KCsCl₂F₂ in I4mm by DFT-r2SCAN → formation energy -2.0 eV/atom
SrCaGaSi in Amm2 by DFT-r2SCAN → formation energy -0.6 eV/atom
NpFeAc₂O₈ in P1̄ by r2SCAN+U → formation energy -2.9 eV/atom
KBa2ReO6 in P21/c by DFT-r2SCAN → formation energy -2.5 eV/atom
Sn₂YCa in Pmc2₁ by DFT-r2SCAN → formation energy -0.7 eV/atom
PtNiBi₂O₆ in R3 by r2SCAN+U → formation energy -1.1 eV/atom
InBa₂ in Pnma by DFT-r2SCAN → formation energy -0.4 eV/atom
Cu₂Ni₃Sc in P6/mmm by DFT-r2SCAN → formation energy -0.2 eV/atom
LiK₂AsS₄ in Fddd by r2SCAN+rVV10 → formation energy -1.0 eV/atom
PbNaCsF₆ in P312 by DFT-r2SCAN → formation energy -2.6 eV/atom
CeK₂Ge₂O₆ in C2/m by r2SCAN+U → formation energy -2.4 eV/atom
SnZn₂Ni₈ in C2/m by DFT-r2SCAN → formation energy -0.1 eV/atom
In₆Co₄Sr in Fmm2 by DFT-r2SCAN → formation energy -0.1 eV/atom
RbNdSnBr6 in P312 by r2SCAN+rVV10 → formation energy -1.7 eV/atom
Ca₆Si₂NF in Fm3̄m by DFT-r2SCAN → formation energy -1.2 eV/atom
La₄C₇ in P2₁/c by DFT-r2SCAN → formation energy -0.3 eV/atom
Nb2Co3Ge in P63/mmc by DFT-r2SCAN → formation energy -0.2 eV/atom
Zn₃Au₅La₄ in Pm by DFT-r2SCAN → formation energy -0.8 eV/atom
Zr6IrSn in Pm-3 by DFT-r2SCAN → formation energy -0.4 eV/atom
ZrCu₂Bi₂O₄S₂ in I4/mmm by DFT-r2SCAN → formation energy -1.5 eV/atom
Al₂Ni₉Sb in P4/mmm by DFT-r2SCAN → formation energy -0.3 eV/atom
MgY₃La₂ in P1̄ by DFT-r2SCAN → formation energy 0.0 eV/atom
Y₂CaGe₂ in P4/mbm by DFT-r2SCAN → formation energy -0.8 eV/atom
Mg2H3F in Cmcm by DFT-r2SCAN → formation energy -1.1 eV/atom
AuCu₄Tb in F4̄3m by DFT-r2SCAN → formation energy -0.4 eV/atom
PdYSrSe₃ in Cmcm by DFT-r2SCAN → formation energy -1.7 eV/atom
CuPt₃La₂Sb₄ in P4̄m2 by DFT-r2SCAN → formation energy -0.9 eV/atom
CaSi2 in P63mc by DFT-r2SCAN → formation energy -0.4 eV/atom [measured: CaSi2 (C12, R-3m): formation enthalpy -151 kJ/mol (298 K)]
AlInMnS₄ in Imma by DFT-r2SCAN → formation energy -1.0 eV/atom
Na3CrH7 in Cm by DFT-r2SCAN → formation energy -0.2 eV/atom
Cd₂Tl₂TeO₆ in C2/m by DFT-r2SCAN → formation energy -1.1 eV/atom
ZnRhV in P4/nmm by DFT-r2SCAN → formation energy -0.4 eV/atom